Task: estimate the r²SCAN result for an O atom (bonded to 1 Ga and 2 Zn; 3.47 Å from the defect) at an O vacancy (charge 0; the missing O was bonded to 1 In, 2 Ga and 1 Zn; nearest metals Zn at 1.7 Å, Ga at 1.8 Å, Ga at 1.9 Å, In at 2.5 Å and Zn at 3.7 Å) in low-density non-crystalline InGaZnO4 (mass density 5.24 g/cm³) (remark: not checked against measurements; a learned potential made the glass; with the core hole its sign may differ).
Answer: initial-state O 1s core-level binding energy shift relative to the O average in the defect-free film -0.08 eV and O 1s binding energy shift without final-state effects, relative to the same atom in the absence of the defect -0.15 eV